Calculated properties

SnSi4C3Ge2 in R3m, (11-20) surface, 5.3 Å film | WC (remark: doubtful: it includes the strain energy of another functional's geometry) | specific surface energy 1.0 J/m2
α′-digallium trisulfide(0 1 0) surface in Cc, film thickness 9.8 Å | DFT-PBEsol (remark: doubtful: it includes the strain energy of another functional's geometry) | specific surface energy 0.5 J/m2
ZrO2 in P42/nmc, (100) surface, 12.7 Å film | DFT-PBE | specific surface energy 1.2 J/m2; vs observed: ZrO2 (tetragonal, P42/nmc): mean surface energy = 0.9 J/m² (powder, nanostructure, surface enthalpy, nanocrystalline, area from XRD crystallite size, oxide melt solution calorimetry)
FeSi-type cobalt monosilicide(0 0 1) surface, film thickness 8.9 Å | RPBE (remark: doubtful: it includes the strain energy of another functional's geometry) | specific surface energy 1.7 J/m2